Simulation summary

SevenNet-l3i5 (machine-learned potential) predicts that CrIr₂Ni₉ (P4/mmm) (lattice fixed to that of CrFe₂Ni₉) has an isotropic shear modulus μ (Hill approximation) of 98.92 GPa, a polycrystalline Young's modulus (Hill) of 265.1 GPa, a C11 of 358.1 GPa, a C12 of 239.3 GPa, a C13 of 235.7 GPa and a C33 of 351.6 GPa.
PET-OMat-S (machine-learned potential) gives antiperovskite Sr₃SnO an isotropic shear modulus μ (Hill approximation) of 32.67 GPa, a polycrystalline Young's modulus (Hill) of 78.15 GPa, a C11 of 79.88 GPa, a C12 of 24.31 GPa, a C44 of 36.41 GPa and a Poisson's ratio (Hill) of 0.196.
MACE-MPA-0 (machine-learned potential) gives MnPd₂Pt₉ (P4/mmm) an isotropic shear modulus μ (Hill approximation) of 67.93 GPa, a polycrystalline Young's modulus (Hill) of 185.5 GPa, a C11 of 287.4 GPa, a C12 of 203.4 GPa, a C13 of 197.9 GPa and a C33 of 293.1 GPa.
SevenNet-l3i5 (machine-learned potential) gives Li₂GeO₃ (Cc) an isotropic shear modulus μ (Hill approximation) of 36.68 GPa, a polycrystalline Young's modulus (Hill) of 92.98 GPa, a Poisson's ratio (Hill) of 0.267, a polycrystalline P-wave velocity of 5.858 km s⁻¹, a transverse acoustic velocity v_T in polycrystalline form of 3.301 km s⁻¹ and a Debye characteristic temperature from elastic data of 490.8 K.
MACE-MPA-0 (machine-learned potential) gives Na₃P (Pm-3m) an isotropic shear modulus μ (Hill approximation) of 7.83 GPa, a polycrystalline Young's modulus (Hill) of 19.75 GPa, a C11 of 37.15 GPa, a C12 of 2.15 GPa, a C44 of 4.25 GPa and a Poisson's ratio (Hill) of 0.262.
SevenNet-l3i5 (machine-learned potential) gives Pd5Si (C2/m) an isotropic shear modulus μ (Hill approximation) of 44.21 GPa, a polycrystalline Young's modulus (Hill) of 121.4 GPa, a Poisson's ratio (Hill) of 0.373, a polycrystalline P-wave velocity of 4.596 km s⁻¹, a transverse acoustic velocity v_T in polycrystalline form of 2.071 km s⁻¹ and a Debye characteristic temperature from elastic data of 281.7 K.
MACE-MPA-0 (machine-learned potential) predicts that Ti₆NbAl₅ (P2/m) has an isotropic shear modulus μ (Hill approximation) of 52.61 GPa, a polycrystalline Young's modulus (Hill) of 138.7 GPa, a Poisson's ratio (Hill) of 0.318, a polycrystalline P-wave velocity of 6.765 km s⁻¹, a transverse acoustic velocity v_T in polycrystalline form of 3.495 km s⁻¹ and a Debye characteristic temperature from elastic data of 457.1 K.
SevenNet-l3i5 (machine-learned potential) predicts that Rh₂NiCu₂Al₅ (Cm) has an isotropic shear modulus μ (Hill approximation) of 51.80 GPa, a polycrystalline Young's modulus (Hill) of 137.9 GPa, a Poisson's ratio (Hill) of 0.331, a polycrystalline P-wave velocity of 5.816 km s⁻¹, a transverse acoustic velocity v_T in polycrystalline form of 2.924 km s⁻¹ and a Debye characteristic temperature from elastic data of 401.0 K.